r²SCAN run on Cu2SnSTe2 [Imm2, orthorhombic] finished: electronic density of states near the Fermi level (within about 0.4 eV) = 0.238 states/eV per atom
r²SCAN run on TiGaRuIr [F-43m], 1 + 1 superlattice finished: enthalpy of formation = -0.89 eV/atom
PET-OMat-S (machine-learned potential) run on C15 HfCr2 finished: longitudinal wave velocity of the polycrystalline aggregate = 5.069 km s⁻¹, polycrystalline transverse sound velocity = 2.470 km s⁻¹, Debye characteristic temperature from elastic data = 336.2 K
HSE run on Cr3Fe3N2 [P321, trigonal], 1 + 1 superlattice finished: magnetic moment = 0.97 Bohr magnetons per atom
HISS run on AlAg [P-6m2, hexagonal], 1 + 1 superlattice finished: theoretical E_gap = 0.00 eV
LDA (VWN) run on ordered Cu5Al0.5In0.5 [P-62m, hexagonal], 1 + 1 superlattice finished: electronic density of states near the Fermi level (within about 0.4 eV) = 0.286 states/eV per atom
r²SCAN run on YPtSiGe [Amm2, orthorhombic], 1 + 1 superlattice finished: theoretical E_gap = 0.00 eV
r2SCAN+D3(BJ) run on RbAuC2 [P4/mmm, tetragonal] (remark: doubtful: it includes the strain energy of another functional's geometry) finished: enthalpy of formation = 0.15 eV/atom
PET-MAD-S 1.6 (machine-learned potential) run on Sr3MgSe4 [P4/mmm, tetragonal] finished: bulk modulus = 48 GPa
GGA-PBEsol run on Ba2CPNI2 [Cm, monoclinic] finished: onset of the high-absorption region (α ≥ 10/μm) = 2.755 eV, spectral reflectance at 589 nm = 18.32 %, n(589 nm) = 2.496, k (589 nm) = 0.000, n(193 nm) = 1.882, k (193 nm) = 1.434
MACE-MPA-0 (machine-learned potential) run on fluorite-type stannic oxide finished: enthalpy of formation = -1.61 eV/atom [experimental value: SnO2 (rutile, P42/mnm): formation enthalpy = -580 kJ/mol, or -2 eV/atom]
SevenNet-0 (machine-learned potential) run on Mo4Ir2PtAg [Pmm2, orthorhombic] finished: volume = 15.5 Å^3/atom